Computed values

When the pre-reactive complex of the abstraction InCl3 + SiH3 → InCl2 + SiH3Cl in the gas phase (S = 1/2) is calculated with ωB97X-D3(BJ), the entropy minus the summed entropies of the isolated reactants, all at 1 bar and 298 K is -119.7 J/(mol K), the bond length d_In–Si of the additional bond between the two reacting species is 2.81 Å, the In–Si Mayer BO (additional inter-reactant bond) is 0.38, the Σq_Hirshfeld (atoms of reactant 1) is -0.22 e and the net spin population on the first reactant fragment is 0.39.